DFT results

According to r2SCAN, an In atom (neighbours O at 2.12, 2.15, 2.19 and 2.21 Å; H at 1.80 Å; nearest metal Ga at 3.31 Å; 1.8 Å from the defect) at an O vacancy holding one H (charge +1; as H on metal; the missing O was bonded to 1 In and 2 Ga; nearest metals In at 2.0 Å, Ga at 2.7 Å, Ga at 2.9 Å, Zn at 3.2 Å and Zn at 3.3 Å) in low-density amorphous InGaZnO₄ (4.75 g/cm³) (remark: such values missed their lab check, which had only other elements; a learned potential made the glass; includes a lasting rearrangement of the glass) has a ¹¹⁵In NMR quadrupolar coupling parameter C_Q of 289 MHz and an EFG asymmetry parameter η of 0.83.
At the transition-state theory on ωB97M-V//r2SCAN+rVV10 level, the reaction O-H* + Ru(tmm)(CO)3 → O-Ru(CO)3(tmm·H)* (Ru(tmm)(CO)3 = tricarbonyl(trimethylenemethane)ruthenium) at a full inhibitor layer of 2,2,6,6-tetramethyl-3,5-heptanedione (enol) (bound by Hthd + OH* → C11H19O2* + H2O; 1.4 per nm²), less one molecule per cell, on amorphous SiO₂ with 4.1 OH/nm² (1.45 nm² surface unit cell, gas-phase pressure of 10 Pa) (remark: not checked against measurements; one patch of a glass that a learned potential made; the product can fall back, so it assumes a further step that takes 1 s; the slab has a lower form; with estimated vibrations) shows a log10(net TOF / s⁻¹) at 150 °C, without competing reactions of -4.5, a log10(net TOF / s⁻¹) at 250 °C, without competing reactions of -5.6 and a log10(net TOF / s⁻¹) at 350 °C, without competing reactions of -6.9.